Calculations on a vacuum-separated ZrO2 (110) slab containing 4 cation planes and constructed from the nonpolar orthorhombic structure (space group Pbcn) (indices for (a, b, c) = (5.0, 5.6, 5.2) Å, 3 H2O(ads) per 39 Å² on each side) with one-shot HSE06 on r²SCAN+rVV10 orbitals and geometries (remark: not checked against measurements) yield a total energy of the corresponding bulk phase relative to the bulk m-phase (P21/c) of 108.6 meV per cation. With r²SCAN+rVV10, we obtain for a Pca2_1 Hf0.5Zr0.5O2 (001) slab in vacuum (2 cation layers) (polar along c, Hf and Zr ordered in alternate layers, after adsorption of 2 H2O on each face of the 26 Å² cell) (remark: not checked against measurements) a total energy of the corresponding bulk phase relative to the bulk m-phase (P21/c) of 39.3 meV per cation. With r²SCAN on r²SCAN+rVV10 geometries, we obtain for a free-standing (101) film of 5 cation layers cut from tetragonal (P42/nmc) HfO2 (indexed on a 3.6 × 3.6 × 5.2 Å cell, 1×2 cell, bare) (remark: not checked against measurements) a total energy of the corresponding bulk phase relative to the bulk m-phase (P21/c) of 147.5 meV per cation.